* trigonal Be₂CdZn₃Se₆ [P3m1]: r²SCAN directional harmonic mean hole mass ⟨1/m_h*⟩⁻¹ 0.547 m_e
* KGeH3 [R3m]: PBEsol directional harmonic mean hole mass ⟨1/m_h*⟩⁻¹ 0.424 m_e, elastic constant C11 15.33 GPa, elastic constant C12 10.26 GPa, elastic constant C13 9.64 GPa, elastic constant C33 35.84 GPa